First-principles data

crystal & space group & case & theory & remark & result \\
\hline
diamond cubic Si & Fd3̄m, no. 227 & chromium on a lattice site, charge -1, spin 3/2, about C3v symmetry, nucleus: Si with 4 Si at 2.33 to 2.36 Å, 4.01 Å from the atom with the most spin, mean of 3 alike & PBEsol on HSE06 geometries & the isotropic part lacks core polarization & Fermi-contact hyperfine coupling a for silicon-29 -9.02 MHz; anisotropic ²⁹Si hyperfine constant b (A∥ = a + 2b) -0.45 MHz \\
the reaction CHCHCCO* → C2H2* + CCO* on Cu(111) & - & - & rev-vdW-DF2 & not checked against measurements & reaction energy with each species adsorbed separately 0.21 eV \\
clean Mo(110) & - & inhibitor layer of HCOOH (bound by HCOOH → CHO2* + ½ H2), 1.54 nm² supercell & RPBE//r2SCAN+rVV10 & r2SCAN+rVV10 missed its lab check on layers' densities and losses & ΔE_rxn per added molecule, 5.2 → 6.5 nm⁻² -1.17 eV \\
a-InGaZnO (In:Ga:Zn = 1:3:2) with one O atom replaced by N & - & O position, pre-defect bond distances (Å): 1.79 (Ga), 1.94 (Zn), 2.10 (Zn), 2.41 (In) & HSE06 (relaxed in HSE06) & a learned potential made the glass; not checked against measurements, and a related check on crystals missed; one site in one model & (0/-) defect level below the bottom of the conduction band 1.05 eV; acceptor ionization energy (0/-) 1.80 eV \\
PtSi & Pnma, no. 62 & free-standing (001) nanofilm (thickness 1.19 nm), 16 atomic planes, both surfaces ending in Si 0.66 Å above the adjacent Pt plane as cut & DFT-r2SCAN & - & relaxed interlayer spacing d_1,2 (layers numbered from the top) 0.860 Å; relaxed interlayer spacing d_2,3 (layers numbered from the top) 0.414 Å; relaxed interlayer spacing d_3,4 (layers numbered from the top) 0.601 Å \\
dissociation of GeF₄(PH₃) into GeF₃(PH₃) and F in the gas phase & - & - & B2GP-PLYP-D3(BJ)//ωB97X-D3(BJ) & not checked against measurements & bond dissociation energy at 0 K 5.10 eV \\
[Hf(C₂H₅NO₂)(OH)₂(H₂O)₃]²⁺ in aqueous solution & - & distorted pentagonal bipyramidal, singlet, ligand bound by 2 carboxyl O, protonated at amine N; ligand, in any protonation state: glycinate & ωB97M-V/SMD//B3LYP-D4 with no outer waters & - & IAO net charge q(Hf) 1.73 e; intrinsic atomic orbital charge on the glycinate ligand 0.42 e; IAO group charge averaged over the hydroxide ligands -0.40 e; average intrinsic atomic orbital (IAO) charge per coordinated water molecule 0.22 e; charge of the most positive hydrogen atom in the intrinsic atomic orbital basis 0.449 e \\
α-quartz SiO₂ & - & nitrogen–phosphorus complex (N_O–P_Si), charge +1, spin 1/2, about C1 symmetry, nucleus: N with 1 P at 1.62 Å and 1 Si at 1.75 Å, part of the defect and with the most spin & DFT-HSE06 & - & smallest-magnitude principal value of the ¹⁴N hyperfine tensor -12.9 MHz; ¹⁴N A-tensor eigenvalue of intermediate magnitude -13.8 MHz; ¹⁴N HFC tensor principal value of greatest magnitude 106 MHz; core contribution to A_iso(¹⁴N) -39.2 MHz \\
formation of the BOCl⁺/Cl⁻ ion pair in electron collisions with free BOCl₂ molecules & - & - & B2GP-PLYP-D3(BJ)//ωB97X-D3(BJ) & not checked against measurements & thermodynamic energy threshold E_thr at 0 K 9.89 eV \\
gas-phase reaction [Mo(OMe)4]2 → 2 Mo(OMe)4 & - & - & a collision-limit estimate on ωB97M(2)//PBE0-D3(BJ) & not checked against measurements; a ground state's spin is unsure & log10 of an upper bound on the high-pressure rate constant in s⁻¹ at 200 °C 0.6; log10 of an upper bound on the high-pressure rate constant in s⁻¹ at 300 °C 3.7; log10 of an upper bound on the high-pressure rate constant in s⁻¹ at 400 °C 5.9 \\
NiAl & Pm3̄m, no. 221 & step along [011] on the Al-terminated (100) surface, unreconstructed, one layer high, from the vicinal (3 -1 1) surface with terraces 6.1 Å wide, third lowest-energy edge termination in PBEsol at midway chemical potentials, whose least coordinated atom is Al with 4 neighbours, with 1 more Al atom per period than the crystal and its terraces would have, mean over the Ni atoms with 13 neighbours within 2.98 Å & DFT-PBEsol & - & displacement Δz from the ideal bulk site along the outward normal of the vicinal surface 0.04 Å; average bond length change relative to bulk 0.1 %; centre of the occupied d band (ε_d − E_F) -2.38 eV \\
a-InGaZnO₄ (cooling rate 270 K/ps) & - & O atom (bonded to 3 In and 1 Ga; 2.91 Å from the defect) at an O vacancy holding one H (charge -1; as H on metal; the missing O was bonded to 2 In and 1 Ga; nearest metals Zn at 1.7 Å, In at 2.0 Å, In at 2.5 Å, Zn at 3.0 Å and Ga at 3.5 Å) & DFT-r2SCAN & such values missed their lab check; a learned potential made the glass; it may ionize in a larger cell; metals trap two of the electrons, and in HSE06 such forms are almost never as stable as charge +1 & ¹⁷O NMR quadrupolar coupling parameter C_Q 2.07 MHz; η (EFG) 0.39 \\